Crystal & System & Functional & Remark & ΔE_seg (reference: most stable solute site in bulk Ru, negative = segregation favored) [eV] \\
\hline
S transport along the (11-22)/[1-100] symmetric tilt grain boundary in hexagonal close-packed Ru & - & r2SCAN & this method missed its lab check & -0.88 \\
N diffusion along the coincidence interface of Ru(0001) with N-terminated TiN(111) & periodic interface cell with 16:13 surface cells, 13.9° between the lattices, TiN strain 0.3% × 0.3% & r2SCAN & this method missed its lab check; an idealized interface; some host atoms leave their sites in the lowest form & -0.80 \\